Computed values

[r²SCAN+rVV10] unpassivated AlN(10-10) surface, etch step *AlCl + HCl(g) → *AlCl-Cl + H (on 1 N) (HCl splitting its H-Cl bond; once the site has reacted with 1 HCl), 0.93 nm² cell: energy of the highest occupied state of the initial slab, referenced to vacuum = -6.24 eV, vacuum-aligned LUMO level of the starting slab = -3.24 eV
[DFT-PBEsol] L12 Al3Sc in Pm-3m, Co on Al's site (remark: not checked against measurements): formation energy relative to the unstrained crystal at -1.5% hydrostatic volume strain = -58 meV, formation energy relative to the unstrained crystal at +1.5% hydrostatic volume strain = 57 meV, E_f(ε) − E_f(0) for biaxial strain ε = -2% in the (001) plane, most favorable orientation = -154 meV, E_f(ε) − E_f(0) for biaxial strain ε = +2% in the (001) plane, most favorable orientation = 65 meV, strain-induced shift in formation energy for the lowest-energy defect orientation, uniaxial stress along [100], -1% strain = -43 meV, strain-induced shift in formation energy for the lowest-energy defect orientation, uniaxial stress along [100], +1% strain = 15 meV